Calculated properties

* amorphous Al2O3 capacitor with W(110) electrodes and 6.2 excess O atoms per nm², O atom (bonded to 1 Al at 1.84 Å and 3 W at 2.10 to 2.21 Å; 3.3 Å from the defect's centre; 1.3 Å outside the electrode's outer plane) at an O vacancy (1.4 Å outside the electrode's outer plane) in a stack: r²SCAN (remark: one small model of the interface; the stack has a lower, rebuilt form) net atomic charge of O from Bader analysis of the ground state -1.41 e
* am-HfO2 with a surface F concentration of 6.7 at./nm², O atom (bonded to H and C, and to Hf of the surface; donating an H bond to F) of intact adsorbed iPrOH, coverage = 0.84/nm2: r2SCAN on r2SCAN+rVV10 geometries (remark: one small patch, and a learned potential made the glass; the surface is metastable, as it has a lower form; a bond of the surface opens) Bader atomic charge q(O) in the electronic ground state -1.25 e, net Bader charge of the core-ionized oxygen atom, core-hole charge included -0.75 e, extra electrons in the adsorbate's Bader volumes with the core hole relative to the ground state (overestimate of charge transfer) 0.16